Computed values

1. clean monoclinic HfO$_{2}$($\bar{1}$11), reaction HfCp(NMe2)3 → Hf(C5H5)(NMe2)2* + NMe2* (dissociative adsorption), in-plane supercell area 1.31 nm²: r2SCAN+rVV10 (remark: a more strongly bound state lies off this path) ZPE contribution to the adsorption energy of the precursor state before reaction 0.05 eV
2. model SiOCH: methylated a-SiO$_{2}$, 2.8 Si-CH$_{3}$ nm⁻², 1.4 OH nm⁻², 1-octanethiol adsorbed, in-plane cell area 2.90 nm²: transition-state theory on r2SCAN+rVV10 (remark: not checked against measurements; one patch of a glass that a learned potential made; the slab may have a lower form) activation energy for molecular desorption from the Arrhenius equation at 250 °C 0.77 eV, log10 of the prefactor of molecular desorption in s⁻¹ at 250 °C 18.7, decadic logarithm of the molecular desorption rate constant in s⁻¹ at 150 °C 9.5, decadic logarithm of the molecular desorption rate constant in s⁻¹ at 250 °C 11.3, decadic logarithm of the molecular desorption rate constant in s⁻¹ at 350 °C 12.5
3. sapphire (alumina), oxygen interstitial ($\mathrm{O_{i}}$), charge -2, atom: Al with 6 O at 1.78 to 2.09 Å, 3.9 Å from the defect: PBEsol ΔSCF on r2SCAN geometries (remark: such values missed their lab check, which had only other elements) Al 2p XPS chemical shift relative to the defect-free host -0.89 eV
4. layered hexagonal (held flat) GaN with Be on 6.25% of the cation sites and compensating vacancies on 2.08% of the N sites, stress-free, one quasi-random Ga45Be3N47 cell: r2SCAN+rVV10 mean Bader net atomic charge on gallium 1.69 e, mean Bader net atomic charge on beryllium 1.74 e, mean Bader net atomic charge on nitrogen -1.73 e
5. 0.25 ML O(fcc)/Ir(111)-(2×2), O atom (in C10H10Co2O4; bonded to C; O-C 1.15 Å; one of 2 alike) of reacted dicobalt hexacarbonyl tert-butylacetylene (split into C10H10Co2O4 (on Ir), CO (on Ir and O) and CO2 (with O from the slab, with no bond to the surface)), 0.98 nm⁻² coverage: PBEsol ΔSCF on r2SCAN+rVV10 geometries (remark: not checked against measurements; other products may be lower) core-level O 1s binding-energy shift (relative to O bonded to C in gaseous CCTBA, after adding the adsorbate-free surface's work function) -1.80 eV
6. niobium in Im$\bar{3}$m, Sn substituting for Nb at the (112) coherent twin boundary, after in-plane rigid-body translation from the ideal configuration: r²SCAN Bader charge on Sn at the site closest to the fault plane -0.91 e, d$_{NN}$(Sn), site closest to fault plane 2.899 angstrom, Bader charge of Sn far from the fault -0.92 e, nearest-neighbor distance of Sn far from the fault 2.939 angstrom, ΔV$_{rel}$ at a site remote from the fault plane 2.8 Å3
7. amorphous indium gallium zinc oxide with an atomic ratio of In:Ga:Zn = 2:2:1, O atom (bonded to 1 In, 2 Ga and 1 Zn; 3.75 Å from the defect) at interstitial H (charge +1; as a hydroxyl; nearest metals Zn at 2.4 Å, Zn at 2.4 Å, In at 2.7 Å, In at 3.4 Å and Ga at 3.5 Å): r²SCAN (remark: not checked against measurements; a learned potential made the glass; without the cell's charged background, about 0.2 eV higher per unit of positive charge; with the core hole its sign may differ) O 1s binding energy shift in the initial-state approximation, relative to the O mean in the pristine film 0.82 eV, O 1s binding energy shift in the initial-state approximation, relative to the same atom without the defect 0.20 eV
8. gaseous Mg(NEt2)(OH), name: (diethylamido)(hydroxo)magnesium: ωB97M-V//ωB97X-D3(BJ) (remark: not checked against measurements) vertical ionization energy 7.40 eV, adiabatic ionisation potential (AIP) 7.18 eV, EA (adiabatic) 0.13 eV, negative-ion vertical detachment energy 0.85 eV
9. gas-phase reaction S(OiPr)2 → SH(OiPr) + Me2CO: transition-state theory on ωB97M-V//PBE0-D3(BJ) (remark: not checked against measurements) lg(k∞/s⁻¹) at T = 200 °C -11.9, lg(k∞/s⁻¹) at T = 300 °C -7.4, lg(k∞/s⁻¹) at T = 400 °C -4.2
10. o-ZrO$_{2}$ (Pca2₁, polar), (111) film, biaxial strain ε = -3%, uniform switching, oxygen passing through the cation planes via the Pbcm structure: GGA-PBEsol (remark: not checked against measurements) energy barrier for polarization reversal 106.4 meV per formula unit, P$_{s}$ = ΔP/2 along the c axis 63.4 μC/cm²
11. breakdown of CHNH already adsorbed on rhodium (111) into CH* and NH*: r2SCAN+rVV10//rev-vdW-DF2 (remark: the same calculation in rev-vdW-DF2 missed its lab check; the slab's lower magnetic state isn't used) activation energy from the adsorbed reactant 1.02 eV
12. In(NMe2)3 adsorbed on hydroxylated β-Ga2O3(010), with 5.8 terminal OH and 5.8 bridging OH per nm², non-dissociative adsorption, θ = 0.73 nm⁻²: r2SCAN+rVV10 (remark: not checked against measurements; counts from the monomer, though the vapour can be largely dimers; at best metastable, as a reacted form is lower in r2SCAN+rVV10; a bond of the surface opens) ΔE$_{ads}$ (negative means binding) -2.71 eV